DFT results

Calculations on ordered PtGe0.5Si0.5 (space group Pmn21) with PET-MAD-S 1.6 (machine-learned potential) yield a formation energy from the elements of -0.58 eV/atom.
With PBE0@PBE, we obtain for the (110) surface plane of zinc-blende GaN (8.0 Å thick film) an ionisation energy of 7.01 eV. When GaN (P63mc) is measured, the ionisation energy is 7.5 eV (p-type; sum of electron affinity and band gap).
With DFT (PBEsol), we obtain for ordered W0.25Mo0.75N (space group P-6m2) a density of electronic states g(E) within roughly 0.4 eV on either side of the Fermi level of 0.388 states/eV per atom.
Calculations on the (100) surface of RuCuAl4 (space group I422) (11.9 Å film) with DFT (PBEsol) yield a work function Φ of 4.20 eV.